crystal; space group; theory; average nearest-neighbor distance at the 3-coordinate Co site [Å]
Mg6Co4ZnCdSi4; #8; r2SCAN; 2.303